First-principles data

formula; space group; case; functional; remark; result
amorphous indium-zinc oxide (1:2 In:Zn); -; "O atom (bonded to 4 Zn; 2.91 Å from the defect) at an O vacancy holding two H (charge 0; as two H on metals; the missing O was bonded to 1 In and 3 Zn; nearest metals Zn at 1.8 Å, In at 1.8 Å, Zn at 2.2 Å, Zn at 2.7 Å and In at 3.2 Å)"; r²SCAN; "such values missed their lab check; a learned potential made the glass"; "¹⁷O quadrupolar coupling constant C_Q 1.57 MHz; EFG tensor asymmetry 0.64"
CO₂* → CO* + O* on Si-terminated tetragonal MoSi₂(112) with 12.1 O/nm² preadsorbed; -; slab cell with a surface area of 1.24 nm²; rev-vdW-DF2; "not checked against measurements; the surface itself rearranges; the layer rearranges into a higher form than its reference, and a lower one may exist; the layer has a lower arrangement that the search missed; may include a further rebuilding of the surface"; ΔE of reaction with adsorbates at infinite separation -0.39 eV
Co; Fm3̄m; Sᵢ defect, ferromagnetic host, most favorable position, sulfur adjacent to 6 cobalt atoms, supplied by H₂S giving off H₂; RPBE; not checked against measurements; "heat of solution without zero-point correction 2.16 eV; ZPE-corrected solution energy 2.11 eV"
β-Ga₂O₃; -; vanadium substituting for Ga, charge +1, spin 1/2, on the Ga site with 6 O at a mean 2.00 Å, about Cs symmetry, nucleus: V with 6 O at 1.87 to 2.07 Å, part of the defect and with the most spin; r2SCAN on HSE06 geometries; -; atomic spin population (Voronoi partitioning) 0.990 electrons
amorphous In-Ga-Zn oxide (In:Ga:Zn = 3:1:2); -; "In atom (bonded to 6 O; 3.90 Å from the defect) at an O vacancy holding one H (charge +1; as H on metal; the missing O was bonded to 3 In and 1 Ga; nearest metals Ga at 1.9 Å, In at 2.2 Å, In at 2.3 Å, In at 2.7 Å and Zn at 3.0 Å)"; r²SCAN; "not checked against measurements; a learned potential made the glass; without the cell's charged background, about 0.2 eV higher per unit of positive charge; with the core hole its sign may differ"; "In 1s binding energy shift in the initial-state approximation, relative to the In mean in the pristine film 0.08 eV; initial-state In 1s core-level binding energy shift relative to the same atom in the defect-free structure 0.07 eV"
amorphous gallium-zinc oxide (1:2 Ga:Zn); -; "Ga atom (bonded to 4 O; 2.90 Å from the defect) at an O vacancy holding two H (charge +2; as one H on metal and a hydroxyl; the missing O was bonded to 2 Ga and 1 Zn; nearest metals Ga at 1.9 Å, Ga at 1.9 Å, Ga at 2.9 Å, Zn at 3.0 Å and Zn at 3.3 Å)"; LAK on r2SCAN geometries; "such values missed their lab check; a learned potential made the glass"; C_Q(⁷¹Ga) -5.7 MHz
fluorinated α-Al2O3(0001), with 15.3 F per nm²; -; "ligand transfer F* + Al(CH3)3 → CH3* + AlF(CH3)2, which hands CH3 to a top Al atom (originally bonded to 3 O and 3 F; already with 1 CH3 in place of as many F), 1.37 nm² cell"; HSE06-D3(BJ)//r2SCAN+rVV10; "r2SCAN+rVV10 missed its lab check on barriers; a surface atom is also pulled from its site; other bonds change too; the product has a lower form"; effective barrier including desorption, defined as the largest rise from any state to a later state 3.26 eV
rutile TiO₂; -; v_{O} defect, charge 0, spin 1, about C1 symmetry, nucleus: O with 3 Ti at 1.87 to 2.00 Å, 9.32 Å from the atom with the most spin; DD-PBE0 on HSE06 geometries; -; "¹⁷O isotropic hyperfine coupling constant 3.21 MHz; axial component of the ¹⁷O hyperfine tensor, (A∥ − A_iso)/2 -1.56 MHz; atomic spin population (Voronoi partitioning) 0.013 electrons"